At the r²SCAN+D3(BJ) level, the point defect Vac_{Ga}[0] (site 6 of 6) in Ga6AlAs6Sb [R3m] (42-atom cell, from the pure elements) shows a formation energy of 2.49 eV.
According to HSE, Ta2Mo5 [R-3m] has a density of states within about 0.4 eV of the Fermi level of 0.384 states/eV per atom.
At the GGA-PBEsol level, the (11-20) surface of RbGeSbBr6 [P312] (7.2 Å film) shows a mean distance to the nearest neighbour of 2.685 Å, a distance between the film's outermost nuclei of 6.086 Å and a shortest distance between two atoms of 2.443 Å.
According to GGA-PBEsol, a (100)-oriented film of ScAlGe (about 8 Å thick (on the ordered crystal's own axes), with In for the outermost Al) has a mean distance to the nearest neighbour of 2.636 Å, a height between the outermost atoms of 6.607 Å and a distance from a replaced site to the nearest atom of the rest of the film of 2.692 Å.
At the HSE level, the (101) face of La9Ga4 [I4/m] (14.0 Å film) (remark: doubtful: it includes the strain energy of another functional's geometry) shows a surface energy of 0.91 J/m2.
According to HSE, a (11-20)-oriented film of SrCu3 (about 10 Å thick, with Zn for the outermost Cu) has a work function of 3.28 eV.
According to LDA, the (001) face of Cr2AgS4 [C2/m] (15.8 Å film) has a density of states within about 0.2 eV of the Fermi level of 0.493 states/eV per atom, a spin polarisation near the Fermi level of 44.07 % and a largest spin moment on one atom of 2.787 μB.
At the r²SCAN level, the point defect Ga_{B} (site 2 of 2) in LiZnBO3 [P-1] (1 in 8) shows a substitution energy of 2.78 eV.
According to TM, the point defect Y_{i}[0] in Y8Ge3PS4 [R-3m] (32-atom cell, from the pure elements) (remark: doubtful: it includes the strain energy of another functional's geometry) has a formation energy of 3.95 eV.
At the GGA-PBEsol level, the point defect Se_{S} (site 4 of 6) in cadmium sulfide (CdS) [Cm] (1 in 24) shows a substitution energy of 0.20 eV.
According to GGA-PBEsol, the point defect Nb_{Si} in α-cristobalite silica (6.25% Nb) has a net spin moment of the cell of 1 μB and a largest spin moment on one atom of 0.472 μB.
At the GGA-PBEsol level, LiSnBr3 [P21/m] shows a formation energy of -1.19 eV/atom.
According to GGA-PBEsol, the (100) face of Ti2NiZn5 [I4/mmm] (9.6 Å film) has a calculated band gap of 0.00 eV.
According to r²SCAN, ordered MnAs0.5Sb0.5 [P-6m2] has a volume of 19.7 Å³/atom.
At the WC level, ZnReF6 [R-3] shows a largest spin moment on one atom of 2.131 μB.
At the GGA-PBEsol level, Mn2Ni3Si [P63/mmc] shows a density of states within about 0.4 eV of the Fermi level of 0.712 states/eV per atom, a spin polarisation near the Fermi level of -24.27 % and a largest spin moment on one atom of 3.456 μB.